Q: What does r2SCAN+rVV10 give for methoxo(methyl)bis(methylcyclopentadienyl)hafnium adsorbed on a full inhibitor layer of acetic acid (bound by AcOH → C2H3O2* + ½ H2; 7.4 per nm²), less one molecule per cell, on W (110), bare (cell footprint 1.48 nm²)?
A: The smallest adsorbate–inhibitor H–H separation is 2.21 Å, the height of the precursor Hf atom above the topmost heavy atom of the undisturbed layer is 4.2 Å and the Bader net charge of the adsorbate is 0.00 e.